Boron in an interstitial position ($\mathrm{B_{i}}$) in quartz (O$_2$Si) (#154) (overall spin moment 0 μB when the defect charge is -1, 1 μB when it is -2, metastable arrangement when it is -2) was studied in r2SCAN (remark: this method missed its lab check), where its trap level E$_t$ − E$_v$ (2-/1-) equals 6.57 eV and its trap depth E$_c$ − E$_t$ (2-/1-) equals 0.04 eV. Within r2SCAN, the bismuth–silicon complex ($\mathrm{Bi_{Si}}$–$\mathrm{Si_{i}}$) in diamond cubic Si (most stable geometry for each charge state) is found to have a trap level E$_t$ − E$_v$ (1-/0) of 0.61 eV, a rate of change with pressure of E$_T$ − E$_V$ for the (0/-1) level of -14 meV/GPa and a pressure coefficient of the energy separation from the (0/-1) level up to the CBM of -4 meV/GPa. Within DD-r²SCAN, the lanthanum–vacancy complex ($\mathrm{La_{Hf}}$–$\mathrm{Va_{O}}$) in ordered Hf$_{0.5}$Zr$_{0.5}$O$_2$ (#7) (chemically ordered alloy, most stable configuration at every charge state) (remark: not checked against measurements) is found to have a trap level E$_t$ − E$_v$ (1-/0) of 4.99 eV, a rate of change with pressure of E$_T$ − E$_V$ for the (0/-1) level of 8 meV/GPa and a pressure coefficient of the energy separation from the (0/-1) level up to the CBM of 6 meV/GPa. Within HSE06, ruthenium in an interstitial position ($\mathrm{Ru_{i}}$) in 4H-CSi (#186) (total spin moment of 1 μB in the -1 charge state and 0 μB in the -2 charge state) is found to have a trap level E$_t$ − E$_v$ (2-/1-) of 2.45 eV and a trap depth E$_c$ − E$_t$ (2-/1-) of 0.69 eV. Pt on Bi's site in rhombohedral Bi2Se3 (R-3m) was studied in HSE06 (remark: spin-orbit coupling matters here, and is left out; less sure for a partly filled d or f shell; this method missed its lab check), where its trap level E$_t$ − E$_v$ (1-/1+) equals 0.71 eV and its trap depth E$_c$ − E$_t$ (1-/1+) equals 0.12 eV. Within r²SCAN with HSE06 band edges, silicon-site zirconium ($\mathrm{Zr_{Si}}$) in CN$_4$Si$_2$ (#41) (remark: less sure for a partly filled d or f shell; may be too deep; the carriers may be the host's own; a charge may not be stable; the host's gap may be too narrow) is found to have a trap level E$_t$ − E$_v$ (2-/0) of 4.60 eV and a trap depth E$_c$ − E$_t$ (2-/0) of 1.17 eV. Tungsten in an interstitial position ($\mathrm{W_{i}}$) in α-Al$_2$O$_3$ (total spin moment of 2 μB in the +2 charge state and 1 μB in the +1 charge state) was studied in HISS (remark: this method missed its lab check), where its trap level E$_t$ − E$_v$ (1+/2+) equals 6.24 eV and its trap depth E$_c$ − E$_t$ (1+/2+) equals 3.21 eV. Within r²SCAN+rVV10 with HSE06 band edges + a polaron self-interaction correction, cadmium-site phosphorus ($\mathrm{P_{Cd}}$) in zinc-blende CdTe (remark: spin-orbit coupling matters here, and is left out) is found to have a trap level E$_t$ − E$_v$ (0/1+) of 1.02 eV and a trap depth E$_c$ − E$_t$ (0/1+) of 0.55 eV. Within DD-RSH-CAM, gallium-site iridium ($\mathrm{Ir_{Ga}}$) in ordered Ga$_{0.75}$Al$_{0.25}$P (#215) (alloy with ordered site occupancies) (remark: spin-orbit coupling matters here, and is left out; less sure for a partly filled d or f shell; a charge may not be stable) is found to have a trap level E$_t$ − E$_v$ (2-/1-) of 2.22 eV and a trap depth E$_c$ − E$_t$ (2-/1-) of 0.16 eV. The zirconium–zirconium complex ($\mathrm{Zr_{Sc}}$–$\mathrm{Zr_{Sc}}$) in cubic O$_3$Sc$_2$ (#206) (most stable geometry for each charge state) was studied in DD-r²SCAN (remark: not checked against measurements), where its trap level E$_t$ − E$_v$ (1-/0) equals 6.14 eV, its rate of change with pressure of E$_T$ − E$_V$ for the (0/-1) level equals 16 meV/GPa and its pressure coefficient of the energy separation from the (0/-1) level up to the CBM equals -8 meV/GPa. Aluminum-site vanadium in rhombohedral perovskite AlLaO$_3$ (total spin moment of 1 μB in the +1 charge state and 2 μB in the 0 charge state) was studied in r2SCAN (remark: this method missed its lab check), where its trap level E$_t$ − E$_v$ (0/1+) equals 2.27 eV and its trap depth E$_c$ − E$_t$ (0/1+) equals 2.12 eV. Oxygen-site selenium ($\mathrm{Se_{O}}$) in α-O$_2$Te (#92) was studied in G0W0@r²SCAN + r²SCAN relaxation energies (remark: the host's gap may be too narrow; the carriers probably lie mostly on the host's atoms; not converged with the cell's size; not checked against measurements), where its trap level E$_t$ − E$_v$ (2-/0) equals 3.52 eV. La on Zr's site next to Ti on Zr's site in monoclinic ZrO2 (P21/c) (in its lowest form at each charge) was studied in DD-r²SCAN (remark: not checked against measurements), where its trap level E$_t$ − E$_v$ (2-/1-) equals 4.45 eV, its rate of change with pressure of E$_T$ − E$_V$ for the (-1/-2) level equals 14 meV/GPa and its pressure coefficient of the energy separation from the (-1/-2) level up to the CBM equals -12 meV/GPa. Boron-site barium ($\mathrm{Ba_{B}}$) in cubic AsB was studied in HSE06 (remark: not checked against measurements), where its trap level E$_t$ − E$_v$ (1-/0) equals 0.98 eV and its trap depth E$_c$ − E$_t$ (1-/0) equals 0.85 eV. The magnesium–titanium complex ($\mathrm{Mg_{Hf}}$–$\mathrm{Ti_{Hf}}$) in m-HfO$_2$ (total spin moment of 0 μB in the -2 charge state and 1 μB in the -3 charge state) was studied in DD-r²SCAN (remark: the pair isn't bound at some charges), where its trap level E$_t$ − E$_v$ (3-/2-) equals 4.68 eV and its trap depth E$_c$ − E$_t$ (3-/2-) equals 1.90 eV. Vanadium (V, which isn't a vacancy) on Ga's site in alpha-Ga2O3 (R-3c) was studied in DD-RSH-CAM (remark: less sure for a partly filled d or f shell; the host's gap may be too wide; this method missed its lab check), where its trap level E$_t$ − E$_v$ (1+/2+) equals 1.97 eV, its trap depth E$_c$ − E$_t$ (1+/2+) equals 3.92 eV, its trap level E$_t$ − E$_v$ (0/1+) equals 2.95 eV, its trap depth E$_c$ − E$_t$ (0/1+) equals 2.95 eV, its trap level E$_t$ − E$_v$ (1-/0) equals 5.40 eV and its trap depth E$_c$ − E$_t$ (1-/0) equals 0.50 eV. Ca on In's site in InAl3P4 (P-43m) (an ordered alloy) was studied in DD-RSH-CAM (remark: not converged with the cell's size; a lower state may be missing; this method missed its lab check), where its trap level E$_t$ − E$_v$ (0/1+) equals 0.16 eV, its trap depth E$_c$ − E$_t$ (0/1+) equals 2.39 eV, its trap level E$_t$ − E$_v$ (1-/0) equals 0.52 eV and its trap depth E$_c$ − E$_t$ (1-/0) equals 2.03 eV. The sulfur–vacancy complex ($\mathrm{S_{N}}$–$\mathrm{Va_{Al}}$) in wurtzite AlN (#186) (most stable geometry for each charge state) was studied in HSE06 (remark: not checked against measurements), where its trap level E$_t$ − E$_v$ (2-/1-) equals 2.49 eV, its rate of change with pressure of E$_T$ − E$_V$ for the (-1/-2) level equals 5 meV/GPa and its pressure coefficient of the energy separation from the (-1/-2) level up to the CBM equals 38 meV/GPa. Within r²SCAN+rVV10 + spin-orbit coupling, the cross-layer C_TeV_Te complex in suspended monolayer 2H-MoTe$_2$ (remark: such values missed their lab check) is found to have a trap level E$_t$ − E$_v$ (0/1+) of -0.25 eV, a trap depth E$_c$ − E$_t$ (0/1+) of 1.29 eV, a CTL (+1/0) w.r.t. vacuum of -5.20 eV, a trap level E$_t$ − E$_v$ (1-/0) of 0.91 eV, a trap depth E$_c$ − E$_t$ (1-/0) of 0.13 eV and a CTL (0/-1) w.r.t. vacuum of -4.04 eV. Within G0W0@r²SCAN + r²SCAN relaxation energies, germanium-site silver ($\mathrm{Ag_{Ge}}$) in α-quartz GeO$_2$ (remark: less sure for a partly filled d or f shell; the host's gap may be too narrow; not converged with the cell's size; not checked against measurements) is found to have a trap level E$_t$ − E$_v$ (1-/0) of 3.06 eV and a trap level E$_t$ − E$_v$ (2-/1-) of 4.65 eV. Within r²SCAN+rVV10 with HSE06 band edges, Pd on Cd's site in wurtzite CdS (P63mc) (remark: less sure for a partly filled d or f shell) is found to have a trap level E$_t$ − E$_v$ (0/1+) of 0.69 eV, a trap depth E$_c$ − E$_t$ (0/1+) of 1.53 eV, a trap level E$_t$ − E$_v$ (1-/0) of 1.60 eV and a trap depth E$_c$ − E$_t$ (1-/0) of 0.62 eV. Gallium-site platinum ($\mathrm{Pt_{Ga}}$) in zinc-blende GaP (most stable geometry for each charge state) was studied in r2SCAN (remark: the spin is unsure; not checked against measurements), where its trap level E$_t$ − E$_v$ (1-/0) equals 0.77 eV, its rate of change with pressure of E$_T$ − E$_V$ for the (0/-1) level equals -10 meV/GPa and its pressure coefficient of the energy separation from the (0/-1) level up to the CBM equals -9 meV/GPa. Within HSE06, the aluminum–magnesium complex ($\mathrm{Al_{Si}}$–$\mathrm{Mg_{Si}}$) in β-N$_4$Si$_3$ (most stable geometry for each charge state) (remark: the pair may not be bound; not checked against measurements) is found to have a trap level E$_t$ − E$_v$ (2-/1-) of 1.40 eV, a rate of change with pressure of E$_T$ − E$_V$ for the (-1/-2) level of 23 meV/GPa and a pressure coefficient of the energy separation from the (-1/-2) level up to the CBM of -10 meV/GPa. Within r2SCAN, titanium-site osmium ($\mathrm{Os_{Ti}}$) in rutile O$_2$Ti (#136) (total spin moment of 0 μB in the +4 charge state and 1 μB in the +3 charge state) (remark: an unsure charge correction; depends on the cell's size; this method missed its lab check) is found to have a trap level E$_t$ − E$_v$ (3+/4+) of 0.35 eV and a trap depth E$_c$ − E$_t$ (3+/4+) of 1.86 eV. Interstitial Ni in rhombohedral BaTiO3 (R3m) was studied in DD-RSH-CAM (remark: a lower state may be missing; less sure for a partly filled d or f shell; this method missed its lab check), where its trap level E$_t$ − E$_v$ (3+/4+) equals 0.39 eV, its trap depth E$_c$ − E$_t$ (3+/4+) equals 4.80 eV, its trap level E$_t$ − E$_v$ (2+/3+) equals 1.52 eV, its trap depth E$_c$ − E$_t$ (2+/3+) equals 3.67 eV, its trap level E$_t$ − E$_v$ (1+/2+) equals 3.33 eV and its trap depth E$_c$ − E$_t$ (1+/2+) equals 1.87 eV. Within HSE06, copper-site scandium ($\mathrm{Sc_{Cu}}$) in cuprite Cu$_2$O (remark: spin-orbit coupling matters here, and is left out; a less sure level; less sure for a partly filled d or f shell) is found to have a trap level E$_t$ − E$_v$ (1+/2+) of 1.19 eV, a trap depth E$_c$ − E$_t$ (1+/2+) of 0.85 eV, a trap level E$_t$ − E$_v$ (0/1+) of 1.52 eV and a trap depth E$_c$ − E$_t$ (0/1+) of 0.51 eV. Aluminum-site iridium ($\mathrm{Ir_{Al}}$) in ordered AlSb$_{0.5}$As$_{0.5}$ (#115) (alloy with ordered site occupancies) was studied in HSE06 (remark: spin-orbit coupling matters here, and is left out; less sure for a partly filled d or f shell), where its trap level E$_t$ − E$_v$ (0/1+) equals 0.28 eV, its trap depth E$_c$ − E$_t$ (0/1+) equals 1.06 eV, its trap level E$_t$ − E$_v$ (1-/0) equals 1.16 eV and its trap depth E$_c$ − E$_t$ (1-/0) equals 0.18 eV. Within HSE06, aluminum-site lithium ($\mathrm{Li_{Al}}$) in ordered In$_{0.125}$Al$_{0.875}$N (#8) (atomically ordered alloy, substitution at the 2a Wyckoff site, 4 neighbouring N atoms, average site–N distance 1.91 Å) (remark: a lower state may be missing; the host's gap may be too narrow) is found to have a trap level E$_t$ − E$_v$ (1-/0) of 0.87 eV, a trap depth E$_c$ − E$_t$ (1-/0) of 3.67 eV, a trap level E$_t$ − E$_v$ (2-/1-) of 1.63 eV and a trap depth E$_c$ − E$_t$ (2-/1-) of 2.91 eV. Phosphorus-site tellurium ($\mathrm{Te_{P}}$) in zinc-blende BP (#216) was studied in DD-RSH-CAM + a hydrogenic model with r²SCAN's band mass (remark: this method missed its lab check), where its trap level E$_t$ − E$_v$ (0/1+) equals 1.90 eV and its trap depth E$_c$ − E$_t$ (0/1+) equals 0.06 eV. Within HSE06, an adatom of W on free-standing monolayer WSe2 (2H) under 4% biaxial tension (remark: the adatom has sunk in, nearly as a split interstitial; the same atoms are lower as another defect; such values missed their lab check) is found to have a trap level E$_t$ − E$_v$ (0/1+) of 0.23 eV, a trap depth E$_c$ − E$_t$ (0/1+) of 1.26 eV and a CTL (+1/0) w.r.t. vacuum of -5.36 eV. Germanium-site beryllium ($\mathrm{Be_{Ge}}$) in ordered GeSe$_{0.25}$S$_{0.75}$ (#2) (alloy with ordered site occupancy, 2i crystallographic site with 3 adjacent sulfur atoms, 2.44 Å away on average) was studied in r²SCAN+rVV10 with HSE06 band edges (remark: a lower state may be missing; a charge may not be stable), where its trap level E$_t$ − E$_v$ (2-/0) equals 1.50 eV and its trap depth E$_c$ − E$_t$ (2-/0) equals 0.11 eV. Zinc-site scandium ($\mathrm{Sc_{Zn}}$) in zinc-blende SeZn was studied in r²SCAN with HSE06 band edges + a polaron self-interaction correction (remark: less sure for a partly filled d or f shell; the host's gap may be too narrow; this method missed its lab check), where its trap level E$_t$ − E$_v$ (0/1+) equals 2.28 eV and its trap depth E$_c$ − E$_t$ (0/1+) equals 0.14 eV.